## Al(N(CH3)2)(EtCp) adsorbed on Al/Ru-terminated RuAl(110)
rev-vdW-DF2 results
remark: an adsorbate's ring lies on the surface, and has nearly left its metal; some starts fell apart, so it may be short-lived
nearest surface Ru distance from adsorbate Al: 2.46 Å
nearest-neighbor distance from adsorbate Al to surface Al: 2.58 Å
nearest surface Ru distance from adsorbate C: 2.23 Å
nearest surface Ru distance from adsorbate N: 2.30 Å
d_max(C-C) within the adsorbate: 1.53 Å
d_Al–C of the adsorbed species: 2.07 Å